DFT results

Task: estimate the r2SCAN result for Mn3Ge (P63/mmc, hexagonal) (external pressure of 16 GPa) (remark: doubtful).
Answer: atomic volume 11.2 Å^3/atom

Task: estimate the PET-OMat-S (machine-learned potential) result for Ti2Ir6B (Fm-3m, cubic).
Answer: lowest Γ-point phonon frequency excluding acoustic modes (imaginary reported as negative) 82.64 cm-1

Task: estimate the rVV10 result for C10H10Cl4N2Pt (C2/m, monoclinic) (remark: doubtful).
Answer: hole effective mass mh* harmonically averaged over directions 4.558 m_e

Task: estimate the HSE06 result for BaCdZn2 (R3m).
Answer: lowest Γ-point phonon frequency excluding acoustic modes (imaginary reported as negative) 57.18 cm-1

Q: What does B1WC give for BeCd5Se6 (P3m1, trigonal)?
A: The calculated minimum direct energy gap is 1.563 eV.

Q: What does LAK give for Cs2NbO3F (I4mm)?
A: The formation energy from the elements is -2.85 eV/atom.

Q: What does PET-OMAD-S (machine-learned potential) give for Cs4HClBr2 (P2/m, monoclinic) (remark: without LO-TO splitting)?
A: The highest Γ-point phonon frequency is 456 cm-1.

Task: estimate the r²SCAN+rVV10 result for rhombohedral antimony triselenide (R-3m, rhombohedral).
Answer: formation energy from the elements -0.27 eV/atom
Measurements on Sb2Se3 (Pnma) find a formation enthalpy of -127.7 kJ/mol, or -0.2647 eV/atom (298 K).

Q: What does r2SCAN give for CuHg2GaS4 (I-42m, tetragonal)?
A: The bulk elastic modulus is 69 GPa.

Task: estimate the HSE06 result for Pb4Sn2Se5Te (P3m1) (at 2 GPa).
Answer: calculated band gap 0.34 eV

Task: estimate the TPSS result for ZnH12TeO9 (R3, rhombohedral) (external pressure of 3 GPa) (remark: doubtful).
Answer: hole effective mass mh* harmonically averaged over directions 3.462 m_e

Q: What does PBEsol give for ordered In0.5Sc0.5N (P3m1, trigonal) (remark: doubtful)?
A: The hole effective mass mh* harmonically averaged over directions is 0.934 m_e.